Simulation summary

Crystal  Symmetry  Method  Result
C<sub>10</sub>H<sub>11</sub>BrClNO<sub>3</sub>  #4  r2SCAN+rVV10  N 2p PDOS per atom integrated over occupied states 3.6; occupied N 2p band centre relative to the VBM -3.90 eV; Br 4p PDOS per atom integrated over occupied states 5.0; occupied Br 4p band centre relative to the VBM -1.94 eV; Cl 3p PDOS per atom integrated over occupied states 5.1; occupied Cl 3p band centre relative to the VBM -2.97 eV
Ag<sub>2</sub>Au<sub>5</sub>Ga  #55  r2SCAN meta-GGA  Ag 4d PDOS per atom integrated over occupied states 9.9; centre of gravity of the occupied Ag 4d states with respect to the Fermi energy -4.67 eV; Au 5d PDOS per atom integrated over occupied states 9.7; centre of gravity of the occupied Au 5d states with respect to the Fermi energy -4.54 eV; Ga 4s PDOS per atom integrated over occupied states 1.4; centre of gravity of the occupied Ga 4s states with respect to the Fermi energy -6.82 eV